DFT results

Compound	Symmetry	System	Functional	Remark	Result
gas-phase dissociative ionization e⁻ + Zn(NHtBu) → Zn + NHtBu⁺ (rearranged) + 2 e⁻	-	-	B2GP-PLYP-D3(BJ)//ωB97X-D3(BJ)	not checked against measurements	thermochemical threshold energy at 0 K 5.74 eV
the gas-phase dissociative ionization e⁻ + SnCl3(NCO) → SnCl2(NCO)⁺ + Cl + 2 e⁻	-	-	ωB97M-V//ωB97X-D3(BJ)	not checked against measurements	thermochemical threshold energy at 0 K 12.21 eV
wurtzite AlN with Sc on 4.17% of the cation sites	-	stress-free, one quasi-random Al46Sc2N48 cell	r²SCAN+rVV10	-	mean Bader charge of Al 2.50 e; mean Bader charge of Sc 1.88 e; mean Bader charge of N -2.47 e
bond-breaking step HCHO* → CH2* + O* on fluorine-precovered iridium (111), 13.6 F nm⁻²	-	cell cross-section 1.03 nm^2	harmonic transition-state theory on optB88-vdW//rev-vdW-DF2	the same calculation in rev-vdW-DF2 missed its lab check on clean surfaces' barriers; the barrier may be too high, as the path starts above the reactants' lowest state; any barrier to entering the layer is left out	log10 of the reaction probability per collision from the gas (300 °C, if the layer doesn't block it) -3.0
a free-standing (001) film of 6 cation layers cut from tetragonal (P42/nmc) ZrO2	-	indexed on a 3.6 × 3.6 × 5.2 Å cell, with 1 × (O replaced by 2 Cl) on each face per 26 Å² cell	one-shot HSE06 on r²SCAN+rVV10 orbitals and geometries	not checked against measurements	energy of the crystal that it was cut from relative to the bulk monoclinic (P21/c) phase 96.6 meV per cation
polar orthorhombic (Pca21) HfO2 with Se on 6.25% of the anion sites	-	Hf32O60Se4 periodic cell, no epitaxial constraint, relaxed lattice	DFT-PBEsol	not checked against measurements	lattice constant a 5.291 Å; lattice constant b 5.121 Å; lattice constant c 5.104 Å
interstitial O in amorphous In-Ga-Zn oxide (In:Ga:Zn = 2:3:1)	-	at a site where it rests at charge 0 as a peroxide ion, with O bonded to In at 2.10 Å, In at 2.13 Å, and O bonded to Ga at 1.91 Å, In at 2.33 Å	hybrid DFT (HSE06)	a learned potential made the glass; not checked against measurements, and a related check on crystals missed; the RPA puts such levels lower in energy; one site in one model	transition level below conduction band (0/-2) 1.02 eV
gaseous Ta(NtBu)(NEt2)2	-	name: (tert-butylimido)bis(diethylamido)tantalum	binary-encounter-Bethe (BEB) theory on Hartree-Fock orbitals with an ωB97M-V threshold	not checked against measurements; Hartree-Fock's electronic state may differ from DFT's	total electron-impact ionization cross section at 50 eV 40.4 Å²; total electron-impact ionization cross section at 70 eV 42.9 Å²; total electron-impact ionization cross section at 100 eV 41.9 Å²; total electron-impact ionization cross section at 200 eV 33.3 Å²; total electron-impact ionization cross section at 500 eV 19.5 Å²; total electron-impact ionization cross section at 1000 eV 11.8 Å²
rearranged OH-terminated amorphous InGaZnO4 after adsorption of 3.4 HF/nm²	-	1.16 nm^2 surface supercell	HSE06//r²SCAN+rVV10	a rebuilt layer, which a real surface needn't reach; one patch of a glass that a learned potential made	shift of the vacuum level from the unmodified surface (against the potential deep in the slab) 0.61 eV
reaction Ti(NH3)CpCl2* → Ti(HCl)(NH2)CpCl* on N/Ti-terminated TiN(100)	-	-	r²SCAN+rVV10//rev-vdW-DF2	this method puts whole depositions too far uphill; close to its periodic image, so may depend on the cell's size	reaction energy (each species adsorbed separately) 1.31 eV
bare anatase TiO2 (101) slab	-	etch step *TiF + HF(g) → *TiF-F + H (on 1 O) (HF splitting its H-F bond; once the site has reacted with 1 HF), 1.16 nm^2 surface supercell	rev-vdW-DF2//r²SCAN+rVV10	not checked against measurements	adsorption energy before reaction (negative if bound) -0.68 eV; reaction energy (from the separated reactants to the product) 0.17 eV
unsupported (101) nanosheet comprising 12 cationic layers of orthorhombic Pca21-HfO2	-	polar axis along c, 3 H2O adsorbed on each surface and 1 H⁺ transferred from the positive to the negative surface per 36 Å² cell	r²SCAN+rVV10	not checked against measurements	effective coordination number in cation layer 7 (counted from the polarization's positive face) 6.8; effective coordination number in cation layer 8 (counted from the polarization's positive face) 6.8; effective coordination number in cation layer 9 (counted from the polarization's positive face) 6.8; effective coordination number in cation layer 10 (counted from the polarization's positive face) 6.8; effective coordination number in cation layer 11 (counted from the polarization's positive face) 6.9; effective coordination number in cation layer 12 (counted from the polarization's positive face) 6.2
reaction BHBr(g) + e⁻ → BH⁺(g) + Br(g) + 2e⁻	-	-	ωB97M-V//ωB97X-D3(BJ)	not checked against measurements	thermochemical threshold energy at 0 K 13.26 eV
cyclo[CCCCHCHCH]* → CCHCHCHCC* on Ru(10-15)	-	-	rev-vdW-DF2	this method missed its lab check; no saddle, as the path falls straight to the products	energy of the proposed path's top above the adsorbed reactant 0.50 eV
gaseous TaO2F⁺	-	doublet, cation of: fluorodioxotantalum	ωB97X-D3(BJ)	-	zero-point energy 0.189 eV
the reaction WCl6* + Si* → WCl5* + SiCl* on W(110)	-	-	r²SCAN+rVV10//rev-vdW-DF2	the same calculation in rev-vdW-DF2 missed its lab check; the path may rise further; only an estimate, as no saddle converged	activation barrier from the separately adsorbed reactants 0.12 eV
corundum (Al2O3)	-	cobalt at an interstitial site, total magnetization (μB): 2 for q = +1, 1 for q = 0	hybrid DFT (HSE06)	one charge is never the lowest (negative U); from an extrapolated curve; such values missed their lab check	relaxation energy (charge 0, from the geometry of charge +1) 2.21 eV; Huang Rhys factor (charge 0, from the geometry of charge +1) 66
gas-phase dissociative ionization e⁻ + GaH(NMe2) → GaH⁺ + NMe2 + 2 e⁻	-	-	CCSD(T)//ωB97X-D3(BJ)	not checked against measurements	thermochemical threshold energy at 0 K 10.18 eV
H_i defect in amorphous In-Ga-Zn oxide, cation ratio In:Ga:Zn = 4:2:3	-	168-atom cell, configuration 3	HSE06 (relaxed in HSE06) + transition-state theory with r²SCAN prefactors	a learned potential made the glass; the activation energy is too high, to judge by measurements; corrected for the glass's own relaxation	activation energy of the defect's diffusivity (charge +1, 100 to 400 °C) 1.31 eV; log10 of the diffusivity's Arrhenius prefactor in cm²/s (charge +1, 100 to 400 °C) -0.8
clean Si0.75Ge0.25(001)-2×1	-	band of the rock of GeH3 bonded to Si (mixed with the motion of the slab's own bonds; 2 modes per cell) at the reacting site after the step GeH4(g) → GeH3* + H* (at the two atoms of one dimer (bare Si and bare Si)), supercell cross-section 2.4 nm²	r²SCAN+rVV10	the product may have lower forms	share of the named motion in the band 71 %
In2O3 (amorphous)	-	H atom (of a hydroxyl; nearest O at 0.967 and 2.33 Å; its O has In at 2.16 Å (which has 5 O), In at 2.33 Å (5 O), In at 2.34 Å (6 O)) at interstitial H (charge +1; as a hydroxyl; nearest metals In at 2.7 Å, In at 2.7 Å, In at 2.7 Å, In at 2.8 Å and In at 2.9 Å)	DFT (r2SCAN)	such values missed their lab check, which had only other elements; a learned potential made the glass	quadrupole coupling C_Q of ²H 0.298 MHz; field-gradient asymmetry η 0.03
amorphous SiO2 with 4.1 OH per nm²	-	reaction O-H* + MoF6 → O-MoF5* + HF at a full inhibitor layer of (dimethylamino)trimethylsilane (bound by SiMe3(NMe2) + H* → SiC3H9* + C2H7N; 2.8 per nm²), less one molecule per cell,, 1.45 nm² cell	rev-vdW-DF2//r²SCAN+rVV10	not checked against measurements; one patch of a glass that a learned potential made; the slab has a lower form	transition-state energy (relative to the separated reactants) 0.77 eV; activation barrier (from the adsorbed state) 1.09 eV; reaction energy (from the separated reactants to the adsorbed products) -0.03 eV; reaction energy (from the separated reactants to the separated products) 0.25 eV
interstitial O2 molecule in a-InZnO with In:Zn = 1:5	-	average over sites adjacent to voids	HISS	a learned potential made the glass; not checked against measurements, and a related check on crystals missed; the sites that gave a value needn't be typical	transition level below conduction band (0/-2) 1.25 eV; transition level below conduction band (0/-1) 1.63 eV
amorphous phase of Sc2O3	-	one H2O molecule, energetically preferred site in one glass model, centered 1.58 Å from the nearest atom of the unperturbed network, closest approach H–O at 1.40 Å, guest at rest	r²SCAN+rVV10	a learned potential made the glass; bonds of the glass change; for the intact gas, which may also react with the glass	harmonic wavenumber of the guest with the glass held still (7th highest mode) 470 cm-1; harmonic wavenumber of the guest with the glass held still (8th highest mode) 450 cm-1; harmonic wavenumber of the guest with the glass held still (9th highest mode) 240 cm-1
reaction Rh(EtCp)(chd)* → Rh(cyclo[C(CHCH3)CHCHCHCH])(chd)* + H* on Rh(211)	-	chd: 1,3-cyclohexadiene	rev-vdW-DF2	this method missed its lab check	activation barrier from the adsorbed reactant 0.74 eV; energy of the transition state relative to the gas-phase reactant -2.89 eV
CN* -> C* + N* on Si-terminated NiSi2(111)	-	-	harmonic transition-state theory on rev-vdW-DF2	this method missed its lab check on barriers; the surface itself rearranges; a much lower path may exist	log10 of the forward rate constant in s⁻¹ (200 °C) -18.1; log10 of the forward rate constant in s⁻¹ (300 °C) -13.0; log10 of the forward rate constant in s⁻¹ (400 °C) -9.4
wurtzite Al0.67Sc0.33N with Ca on 8.33% of the cation sites and Si on 8.33% of the cation sites	-	stress-free, one quasi-random Al24Sc16Si4Ca4N48 cell	DFT (LDA)	not checked against measurements	lattice constant a 3.289 Å; lattice constant c 4.943 Å
gas-phase dissociative ionization e⁻ + SiEt4 → SiEt3 + C2H5⁺ + 2 e⁻	-	-	ωB97M-V//ωB97X-D3(BJ)	not checked against measurements	thermochemical threshold energy at 0 K 11.84 eV
otherwise chlorine-terminated Ge(001) 2x1 surface	-	reaction SiH2(g) → SiH2* (addition to dangling bonds; the Si atom bridges the two sites) at the two atoms of one dimer (bare Ge and bare Ge), periodic surface cell, 2.56 nm²	r²SCAN+rVV10	a structure isn't fully relaxed	zero-point correction to the reaction energy (from the separated reactants to the product) 0.16 eV
wurtzite GaN	P6_3mc	antimony dopant on a nitrogen site, total magnetization (μB): 1 for q = +1, 0 for q = 0	HISS	such barriers missed their lab check, and real ones can be far lower	classical capture barrier from the configuration-coordinate curves (electron capture at charge +1) 1.89 eV; Marcus capture barrier (electron capture at charge +1) 2.32 eV; Marcus capture barrier (hole capture at charge 0) 0.19 eV
Cl_O in an amorphous-Al2O3 stack between Mo(110) electrodes carrying 6.2×10¹⁴ additional O per cm²	-	1.5 angstrom from the electrode's outer atomic plane at interface no. 1, bonding partners 1 Al and 3 Mo, 8.9×10¹³ per square centimetre	DFT (r2SCAN)	one site in one model; includes a wider rearrangement of the stack; not checked against measurements	formation energy at the electrode's Fermi level (against Cl2 molecules and O2 molecules) 3.11 eV
amorphous indium gallium zinc oxide with an atomic ratio of In:Ga:Zn = 3:1:1	-	In atom (with a share of the trapped electrons; neighbours O at 2.16, 2.17, 2.23 and 2.28 Å; nearest metal In at 2.88 Å; 1.66 Å from the defect) at an O vacancy (charge 0; the missing O was bonded to 3 In; nearest metals In at 1.7 Å, In at 1.8 Å, In at 2.2 Å, In at 3.2 Å and Ga at 3.6 Å)	DFT (r2SCAN)	such values missed their lab check, which had only other elements; a learned potential made the glass	quadrupole coupling C_Q of ¹¹⁵In 131 MHz; field-gradient asymmetry η 0.47